Computed values

gaseous tris(ethylcyclopentadienyl)yttrium (Y(EtCp)3), C atom (bonded to 2 H and 2 C; one of 3 alike), gas phase, single molecule
functional: RPBE ΔSCF on r2SCAN+rVV10 geometries
remark: its lab check passed, but lacked some of these elements
C 1s CEBE (vs. vacuum, calibrated to one measured line): 290.41 eV
C 1s XPS peak shift in binding energy, referenced to C with 4 bonded H neighbours in CH4 vapour: -0.43 eV

homonuclear pair of neutral zirconium atoms in isolation, lowest state found, classical two-body scattering using the repulsive portion of V(R), COM collision energy
functional: scalar-relativistic r2SCAN
remark: not checked against measurements
MTCS at 100 eV: 4.74 Å²
MTCS at 300 eV: 3.07 Å²
MTCS at 1000 eV: 1.68 Å²
MTCS at 3000 eV: 0.868 Å²

a-In–Ga–Zn–O with cation ratio In:Ga:Zn = 1:1:2, Ga atom (bonded to 5 O at 1.84 to 2.29 Å), quenched structure 1, no defects
functional: HSE06 on r2SCAN geometries
remark: such values missed their lab check; a learned potential made the glass
⁷¹Ga quadrupole coupling C_Q (eQV_zz/h): 23.8 MHz

bond scission of adsorbed CF4 that gives CF3* and F* on rhodium (211)
functional: rev-vdW-DF2
remark: this method missed its lab check
activation energy from the adsorbed reactant: 1.57 eV
apparent activation energy relative to the gas-phase reactant: 1.40 eV

RhSi (space group P213), slip by [110] on (001), between atomic planes 1.43 Å apart
functional: r²SCAN
remark: not checked against measurements
unstable SFE with out-of-plane relaxation only: 2120 mJ/m²
fractional slip displacement at the energy maximum, relaxed only along the plane normal: 0.71
maximum restoring stress, relaxation along the plane normal only: 19.59 GPa

SiF3CH3* → CH3* + SiF3* on Si-terminated Mo3Si(110)
functional: RPBE//rev-vdW-DF2
remark: DFT didn't follow the whole path
apparent activation energy relative to the gas-phase reactant: 1.62 eV

clean W(110) surface, reaction [C2H6N]* + Hf(NEtMe)4 → NEtMe* + [C2H6N]Hf(NEtMe)3 (Hf(NEtMe)4 = tetrakis(ethylmethylamido)hafnium) at a full inhibitor layer of bis(dimethylamino)dimethylsilane (bound by SiMe2(NMe2)2 → SiC4H12N* + C2H6N*; 1.3 per nm²), supercell area 1.48 nm², p_gas = 10 Pa
functional: transition-state theory on r2SCAN+rVV10
remark: not checked against measurements; from a constrained structure, not a true saddle; with estimated vibrations
log10(ν / s⁻¹) of the reaction out of the adsorbed state at 250 °C: 9.4
log10(k/s⁻¹) from the adsorbed state at 250 °C: -19.3

unsupported (101) nanosheet comprising 8 cationic layers of orthorhombic Pca21-HfO2, polar axis along c, under -3% biaxial strain, 1 OH⁻ adsorbed on the positive surface and 1 H⁺ on the negative surface per 34 Å² cell
functional: HSE06 on r2SCAN+rVV10 geometries
remark: not checked against measurements
γ_surf (mean of both faces, relative to the equally strained crystal and free H2O at 0 K): 1.13 J m-2
energy relative to the bulk monoclinic (P21/c) phase without strain and free H2O at 0 K: 461.4 meV per cation
E_rel of the parent bulk at equal strain (ref. unstrained bulk m-phase, P21/c): 160.3 meV per cation

β-trisilicon tetranitride (space group #176), As on the Si site, q = -2, S = 1/2, approximately C1 symmetry
functional: DD-PBE0 on HSE06 geometries
remark: this charge is never the stable one
total spin population on the As atoms: 0.57 electrons
total spin population on the N atoms: 0.34 electrons
total spin population on the Si atoms: 0.09 electrons

α-MoSi2 (space group I4/mmm), P on Si's site
functional: GGA-PBEsol
remark: not checked against measurements
change in defect formation energy at -1.5% volumetric strain under hydrostatic deformation: -16 meV
change in defect formation energy at +1.5% volumetric strain under hydrostatic deformation: 15 meV
formation energy relative to the unstrained crystal at -2% biaxial strain in the (001) plane: 40 meV
formation energy relative to the unstrained crystal at +2% biaxial strain in the (001) plane: -46 meV
formation energy change ΔE_form (uniaxial stress ∥ [100], -1% strain): 4 meV
formation energy change ΔE_form (uniaxial stress ∥ [100], +1% strain): -11 meV

glassy phosphosilicate network of composition Si32P4O74 with 0.125 P atoms per Si, reaction Si-O + HBr → Si-Br + H-O of one molecule with one Si-O bond, molecular precursor state at one 126° Si–O–Si bridge selected for a low transition state, bond to be broken 1.63 Å, 4 O on the attacked Si, 2 Si on the leaving O
functional: r2SCAN+rVV10
remark: the glass is a bond-switching model
distance between the attacked Si and the leaving O: 1.62 angstrom
distance between the attacked Si and the Br of the molecule: 3.99 angstrom
Br(molecule)–H(transferred) distance: 1.45 angstrom
distance of the transferred hydrogen atom from the leaving oxygen atom: 4.38 angstrom

gas-phase dissociation SnMe(OMe)3 → SnMe(OMe)2 + OCH3
functional: r2SCAN-D4//ωB97X-D3(BJ)
remark: not checked against measurements
energy required to break the bond at T = 0 K: 2.97 eV

magnesium aluminium oxide spinel, interstitial N atom, chemical potentials referenced to the elemental phases
functional: HSE
remark: a lower state may be missing; not checked against measurements
E_form (E_F at midgap): 5.99 eV
energetically most favorable charge state, Fermi level halfway between VBM and CBM: 0.00 e
formation energy E_f of the defect with charge +3 for a Fermi level at the top of the valence band: 0.23 eV
formation energy E_f of the defect with charge +1 for a Fermi level at the top of the valence band: 3.30 eV
formation energy E_f of the defect with charge 0 for a Fermi level at the top of the valence band: 5.99 eV
formation energy E_f of the defect with charge -1 for a Fermi level at the top of the valence band: 9.74 eV

gas-phase reaction Ti(N(CH3)2)2Cl2 → TiH(N(CH3)2)Cl2 + CH3NCH2
functional: CCSD(T)//PBE0-D3(BJ)
remark: the same calculation in ωB97M-V missed its lab check on main-group barriers; the saddle lies below the separated products
enthalpy of activation at 298 K for a single step: 202.5 kJ mol⁻¹

TaCl5 adsorbate on a bare β-Ga2O3(010) slab, 0.73 intact molecules per nm²
functional: ωB97M-V//r2SCAN+rVV10
remark: not checked against measurements; partly dissociated, with a bond stretched by over 18%; the surface is metastable, as it has a lower form; at best metastable, as a reacted form is lower in r2SCAN+rVV10
ΔE_ads (negative means binding): -3.91 eV

tetragonal lead(II) titanate (space group #99), Ge on the Pb site, chemical potentials referenced to the elemental phases
functional: HSE
remark: not checked against measurements
E_form (E_F at midgap): 0.49 eV
energetically most favorable charge state, Fermi level halfway between VBM and CBM: 0.00 e
formation energy E_f of the defect with charge +2 for a Fermi level at the top of the valence band: -1.83 eV
formation energy E_f of the defect with charge 0 for a Fermi level at the top of the valence band: 0.49 eV

gaseous NiCp(allyl), name: (allyl)(cyclopentadienyl)nickel
functional: PBE0-D3(BJ)//ωB97X-D3(BJ)
remark: not checked against measurements
AIE (cation rearranges): 6.78 eV
AEA: 0.43 eV

an isolated pair of neutral P and Ar atoms, lowest electronic state found, the interaction energy over the bare nuclei's repulsion
functional: scalar-relativistic r2SCAN
remark: not checked against measurements
interatomic screening function at 1 Å separation: 0.0213
interatomic screening function at 1.1 Å separation: 0.0153
interatomic screening function at 1.2 Å separation: 0.0108
interatomic screening function at 1.3 Å separation: 0.00767
interatomic screening function at 1.4 Å separation: 0.00548
interatomic screening function at 1.5 Å separation: 0.00397

InGaZnO4 quenched into the amorphous state at 3 K ps⁻¹, O atom (bonded to 1 In, 1 Ga and 2 Zn at 1.93 to 2.20 Å), quenched structure 2, no defects
functional: r2SCAN with semicore states
remark: such values missed their lab check; a learned potential made the glass
¹⁷O quadrupole coupling C_Q (eQV_zz/h): 2.04 MHz

bare buckled-dimer Ge(100), p(2×2) cell, following hydrogen adsorption to 7.8 × 10¹⁴ cm⁻², removal of one surface atom as GeH2(g), in-plane supercell area: 1.28 nm2
functional: HSE06//r2SCAN+rVV10
remark: not checked against measurements; a rebuilt layer, which a real surface needn't reach; an upper bound
lowest removal energy found among the sites, with any ligands supplied by the surface: 3.72 eV

Cs (space group Im-3m), r2SCAN structure
functional: LAK
ρ₀λ product (constant mean free path approximation): 31.4 ×10⁻¹⁶ Ω m²

Co(CH3NC(CH3)NCH2)* on Co/Si-terminated CoSi(100)
functional: rev-vdW-DF2
C–C bond distance in the adsorbate: 1.49 angstrom

clean Cu(111) surface, inhibitor layer of 2,2,6,6-tetramethyl-3,5-heptanedione (enol) (bound by Hthd → C11H19O2* + ½ H2), 1.48 nm² periodic slab model
functional: RPBE//r2SCAN+rVV10
remark: r2SCAN+rVV10 missed its lab check on layers' densities and losses
θ_sat, until sites run out or further molecules gain over 0.5 eV less than the first: 1.3 molecules per nm²

Zr5Rh2In4 (space group Pbam), r2SCAN structure, axes c < a < b
functional: r²SCAN
average Fermi velocity: 4.69 ×10⁵ m/s

amorphous In-Zn oxide (In:Zn = 2:1), O atom (bonded to 3 In; 3.59 Å from the defect) at interstitial H (charge +1; as a hydroxyl; nearest metals Zn at 2.7 Å, In at 2.7 Å, In at 2.9 Å, Zn at 3.0 Å and In at 3.2 Å)
functional: LAK on r2SCAN geometries
remark: such values missed their lab check; a learned potential made the glass
¹⁷O quadrupole coupling C_Q (eQV_zz/h): 3.17 MHz

interstitial C at the coincidence interface of B20 CoSi(001) with bcc Ta(110), 1 solute per 1.15 nm², 6:15 surface unit cell match, twist angle 1°, Ta strain 2.7% and -3.2%
functional: r²SCAN
remark: this method missed its lab check; an idealized interface, with no sites tried inside the Ta; the host has moments that may be an artifact; the interface was relaxed in a higher electronic state; the conductor would break within itself first
ΔW_sep per solute atom (Rice-Wang), solute on the Ta fracture surface, negative for embrittlement: -0.79 eV
ΔW_sep per unit area, solute staying with the Ta slab on separation: -0.11 J m-2

the reactant complex of the gas-phase abstraction CrO2Cl2 + H → CrO2Cl + HCl, doublet
functional: ωB97X-D3(BJ)
chromium–chlorine distance for the bond that the reaction cleaves: 2.11 angstrom
bond order (Mayer) of the Cr–Cl bond broken on going from reactants to products: 1.05
r_H–Cl (bond formed during the reaction): 5.21 angstrom
MBO of the H–Cl bond that forms in the reaction: 0.00

BiScO3 with the perovskite structure, R3c phase, no external stress, a ≤ b ≤ c in pseudocubic notation
functional: GGA-PBEsol
remark: the same calculation in PBEsol on the r2SCAN+rVV10 structure missed its lab check
aa component of the electronic dielectric tensor: 6.19
ε_∞ (E ∥ b): 6.19
ε^∞_cc: 6.19

O dangling bond (backed by one Si) near the interface of SiO2 on Si(110), z = 5.8 Å into amorphous SiO2, with z = 0 at interface 1
functional: HISS
remark: one site in one model; shallow levels aren't counted
charge state stable for all Fermi levels in the Si band gap: -1 e

gas-phase dissociative electron attachment e⁻ + nacnac → CH3NC(CH3)CHC(CH3)N⁻ + CH3, parent molecule: the neutral radical of the N,N'-dimethyl-2,4-pentanediiminato ligand
functional: B2GP-PLYP-D3(BJ)//ωB97X-D3(BJ)
remark: not checked against measurements; spin-contaminated
minimum energy thermochemically required for the reaction at 0 K: 0.98 eV

OH⁻ attack on cluster-modeled low-k organosilicate (Si(CH3)2(OH)-OSiH3) in water with Si-O bond rupture, with 3 extra explicit water molecules and 1 M etchant, via an associative route
functional: ωB97M-V/C-PCM//B3LYP-D4
remark: this method missed its lab check
G_rel of the reactant complex (RC) at 25 °C, with the infinitely separated reactants set to zero: -4.3 kJ mol⁻¹
Gibbs free energy of the first transition state (Si-O bond formation) relative to the separated reactants at 25 °C: 57.2 kJ mol⁻¹
ΔG(separated reactants → intermediate adduct) at 25 °C: 43.9 kJ mol⁻¹
relative free energy of TS2 at 25 °C (Si-O cleavage, separated reactants taken as zero): 51.0 kJ mol⁻¹
G_rel of the product complex (25 °C, reference: infinitely separated reactants): -7.9 kJ mol⁻¹

solid Ca(C14H23)2(thf) (C14H23 has SMILES CC(C)c1cc(C(C)C)c(C(C)C)[cH-]1), hypothetical C2/c molecular crystal with 2 formula units in the primitive cell, packing taken from the Sr analog
functional: rev-vdW-DF2
mean distance between bonded calcium and oxygen atoms: 2.444 angstrom
mean distance between bonded calcium and carbon atoms: 2.697 angstrom
shortest intermolecular H···H distance: 2.08 angstrom
nearest C–H distance between neighboring molecules: 2.91 angstrom
shortest intermolecular C···C distance: 3.68 angstrom